Computed values

According to r²SCAN+rVV10 and r²SCAN, gamma-GaSe (remark: signs depend on the cell's orientation) has a piezoelectric constant d15 of 2.1 pC/N, a piezoelectric constant d22 of -2.0 pC/N, a piezoelectric constant d31 of 0.0 pC/N and a piezoelectric constant d33 of 0.8 pC/N.
At the r²SCAN+rVV10 and r²SCAN level, ordered SnSe0.5S1.5 (No. 8) (remark: signs depend on the cell's orientation) shows a piezoelectric constant d11 of -1.7 pC/N, a piezoelectric constant d12 of -0.2 pC/N, a piezoelectric constant d13 of 0.7 pC/N, a piezoelectric constant d15 of -0.7 pC/N, a piezoelectric constant d24 of -0.5 pC/N and a piezoelectric constant d26 of -4.2 pC/N.
According to r²SCAN+rVV10 and r²SCAN, Ba4GeP4 (No. 218) (remark: signs depend on the cell's orientation) has a piezoelectric constant d14 of 4.8 pC/N.
At the r2SCAN level, Al12SrO19 (No. 186) (remark: signs depend on the cell's orientation) shows a piezoelectric constant d15 of -0.3 pC/N, a piezoelectric constant d31 of -0.7 pC/N and a piezoelectric constant d33 of 3.9 pC/N.
According to r2SCAN, PdSi3P2 (No. 1) (remark: signs depend on the cell's orientation) has a piezoelectric constant d31 of -0.7 pC/N, a piezoelectric constant d32 of -0.8 pC/N, a piezoelectric constant d33 of 1.8 pC/N, a piezoelectric constant d34 of -4.3 pC/N, a piezoelectric constant d35 of -0.2 pC/N and a piezoelectric constant d36 of -0.6 pC/N.
According to r²SCAN+U and HSE06, FeRhTeO6 (P42nm) (remark: signs depend on the cell's orientation) has a piezoelectric constant d15 of 3.4 pC/N, a piezoelectric constant d31 of 1.4 pC/N and a piezoelectric constant d33 of -2.1 pC/N.
According to r²SCAN+rVV10 and r²SCAN, Al5Sb3Se3 (No. 25) (remark: signs depend on the cell's orientation) has a piezoelectric constant d15 of -5.6 pC/N, a piezoelectric constant d24 of -7.2 pC/N, a piezoelectric constant d31 of -1.0 pC/N, a piezoelectric constant d32 of 0.2 pC/N and a piezoelectric constant d33 of 0.1 pC/N.
At the r2SCAN level, Li4Al3Ge3O12Br (P-43n) (remark: signs depend on the cell's orientation) shows a piezoelectric constant d14 of 4.7 pC/N.